First-principles data

Calculations on B2Al3NP4 (R3m) with HSE06 yield a density of 2.735 g/cm³, a mean distance to the nearest neighbour of 2.006 Å, a lattice constant a of 3.420 Å, a lattice constant c of 43.25 Å and a mean distance from the B site to its 4 nearest neighbours of 2.042 Å.

Calculations on RaCaScPO6 (F-43m) with MVS yield a calculated band gap of 4.15 eV.

With r2SCAN, we obtain for YSc2AlN4 (C2/m) ((010) in-plane biaxial strain of -1%) a hole mass (harmonic mean over directions) of 0.421 m_e, an energy relative to the unstrained cell of 3.467 meV/atom and a mean in-plane stress, positive in tension of -4.561 GPa.

Calculations on B2 TiRu with r2SCAN yield a bulk modulus of 231 GPa.

With PBEsol, we obtain for Sr2MgGeN (P21/m) a formation energy of -0.58 eV per atom.

With r2SCAN, we obtain for fergusonite YNbO4 (sheared by +3.38% between the [100] and [010] axes) (remark: doubtful) an electron effective mass of 1.64 electron masses.

Calculations on AuCu2Al (P4/mmm) with AM05 yield a calculated band gap of 0.00 eV.

Calculations on SiSeS (Pbcm) (Pbcm-ordered, unlike-pair fraction 33%) with MACE-MPA-0 (machine-learned potential) (remark: doubtful: it includes the strain energy of another functional's geometry) yield a formation energy of -0.55 eV per atom.

With HSE06, we obtain for ordered Hf0.5Ti0.5WSi2 (Pmmm) a calculated band gap of 0.00 eV.

With HSE06, we obtain for Rb3VTe4 (I-43m) a calculated band gap of 1.52 eV.

With PBEsol, we obtain for TiVO4 (Pmc21) a magnetic moment of 0.17 μB per atom.

With MS-B86bl, we obtain for ordered Sc0.375Ga0.125Al0.5N (Cm) ((010) in-plane biaxial strain of +2%) an electron effective mass of 0.33 electron masses.

Calculations on ordered Cs2Mg0.5Cd0.5Sn (Cm) with r2SCAN yield a formation energy of -0.28 eV per atom.

Calculations on WVPd4 (P4/mmm) with PET-OMat-S (machine-learned potential) yield a lowest optical phonon at the zone centre (negative if imaginary) of 63.16 cm⁻¹.

With HSE06+D3(BJ), we obtain for C2F3N (P21/c) (at a pressure of 1.5 GPa) a calculated smallest direct gap of 8.615 eV.

Calculations on Cs2UO4 (I4/mmm) with r2SCAN+D4 yield a formation energy of -2.86 eV per atom. Experiment gives Cs2UO4 (I4/mmm) a formation enthalpy of -1928.5 kJ/mol (powder, 298.15 K, from HF cycle, solution calorimetry).

Calculations on ScNiCuAl (P-3m1) with PBEsol yield a volume of 14.6 Å³ per atom.

Calculations on Mg3Y2CuAu (Amm2) with HSE06 yield a volume of 23.4 Å³ per atom.

With PBEsol, we obtain for ZrNbN (P4/nmm) a bulk modulus of 215 GPa.

Calculations on Co3SiGe2 (P-3m1) with LDA yield a density of states within about 0.2 eV of the Fermi level of 0.987 states/eV per atom, a spin polarisation near the Fermi level of -44.76 % and a largest spin moment on one atom of 0.413 μB.

With LDA+U, we obtain for Ba3FeSn2O9 (P-3m1) a magnetic moment of 0.28 μB per atom.

Calculations on Pt2Pd3Cu (P4/mmm) with r2SCAN yield a formation energy of -0.06 eV per atom.

Calculations on LuBiO2 (R-3m) (uniaxial strain ∥ [0001]: +1.5%) with r2SCAN yield a lattice constant a of 3.424 Å, a lattice constant c of 21.03 Å, a density of 9.708 g/cm³, a mean distance to the nearest neighbour of 2.296 Å, a shortest distance from O to its first shell of neighbours of 2.255 Å and a longest distance from O to its first shell of neighbours of 2.420 Å.

With TPSS, we obtain for SrCd2Au2Al2 (R-3m) a volume of 22.4 Å³ per atom.